Computed values

## Nowotny–Juza LiZnN
PBEsol results
lattice constant a: 4.859 Å
density: 4.997 g/cm³
mean nearest-neighbor separation: 2.104 Å
experiment: a = 4.877 Å (fluorite type), density = 4.61 g/cm³ (antifluorite type)

## barium aluminum gallium selenide BaAlGaSe4 [Ama2, No. 40]
r2SCAN results
lattice constant a: 11.48 Å
b lattice parameter: 11.44 Å
lattice parameter c: 6.251 Å
density: 4.449 g/cm³
mean nearest-neighbor separation: 2.540 Å

## Al2B3N5 [Imm2]
r2SCAN results
lattice constant a: 2.759 Å
b lattice parameter: 13.72 Å
lattice parameter c: 4.001 Å
density: 3.429 g/cm³
mean nearest-neighbor separation: 1.638 Å

## YAgSe2 [P-3m1]
PBEsol results
lattice constant a: 4.020 Å
lattice parameter c: 6.550 Å
density: 6.427 g/cm³
mean nearest-neighbor separation: 2.836 Å
experiment: YAgSe2 (orthorhombic, AgErSe2 type, P212121): density = 5.79 g/cm³ (X-ray density)